trigonal BaTaNbS6 (space group P3)
functional: hybrid DFT (HSE06)
electronic dielectric constant: 7.58
index of refraction (n): 2.75
birefringence: 0.580
below-gap reflectance: 0.218
electronic dipole polarizability: 35.9 Å³ per formula unit